Simulation summary

| Compound | Case | Functional | Remark | Kinetic energy of the Cl along the normal (at 10.39 fs) [eV] | Kinetic energy of the Cl along the normal (at 23.03 fs) [eV] | Kinetic energy of the Cl along the normal (at 38.27 fs) [eV] | Kinetic energy of the Cl along the normal (at 55.11 fs) [eV] | Kinetic energy of the Cl along the normal (at 71.95 fs) [eV] |
|---|---|---|---|---|---|---|---|---|
| initially bare cubic TaN(100), then modified (N replaced by 3 Cl: 1.3 per nm²) | recoil ejection of Cl from the surface, kick along the outward normal to the Cl atom, which has 1 Cl-Ta bond to the surface and is outermost, 0.77 nm² cell at 0 K, one trajectory after a recoil of 4.697 eV | r2SCAN molecular dynamics | the fragment may still share charge with the slab where its flight was stopped | 3.88 | 2.71 | 1.86 | 1.39 | 1.16 |